Simulation summary

At the r2SCAN meta-GGA level, an H atom (neighbours Ga at 1.58 Å (which has 3 O), Ga at 2.19 Å (5 O); nearest O at 2.62 and 2.66 Å) at an O vacancy holding one H (charge -1; as H on metal; the missing O was bonded to 3 Ga; nearest metals Ga at 2.0 Å, Ga at 2.2 Å, Ga at 2.2 Å, Ga at 3.4 Å and In at 3.5 Å) in amorphous In-Ga oxide (In:Ga = 1:5) (remark: such values missed their lab check, which had only other elements; a learned potential made the glass; it may ionize in a larger cell; metals trap two of the electrons, and in HSE06 such forms are almost never as stable as charge +1) shows a quadrupolar coupling C_Q(²H) of 0.082 MHz and a quadrupolar asymmetry parameter ηQ of 0.08.